Computed values

formula & symmetry & system & theory & result \\
\hline
orthorhombic intermetallic Hf3Nb3Pt2 & Pmm2 & - & DFT (PBEsol) & lowest zone-center optical phonon frequency (negative if imaginary) 87.33 1/cm \\
hexagonal manganese zinc germanide (Mn3ZnGe2) & P6/mmm & - & DFT (PBEsol) & mean density of states in a window of roughly ±0.2 eV centred on EF 1.009 states/eV per atom; spin polarisation near the Fermi level 7.42 %; maximum local spin moment 1.661 Bohr magnetons; magnetocrystalline anisotropy constant K (K > 0 for an easy axis) -1.817 MJ/m³; orbital magnetic moment of the most magnetic element 0.009 Bohr magnetons; GH 71.11 GPa \\
trigonal intermetallic Nb2Co & P-3m1 & - & MGGAC & mean density of states in a window of roughly ±0.2 eV centred on EF 0.739 states/eV per atom; spin polarisation near the Fermi level 27.34 %; maximum local spin moment 1.593 Bohr magnetons \\
orthorhombic TaWMo4CuIr & Pmm2 & +3% biaxial strain in (010), no Poisson relaxation & r2SCAN meta-GGA & average in-plane stress (σxx + σyy)/2 (tensile > 0) 16.14 GPa \\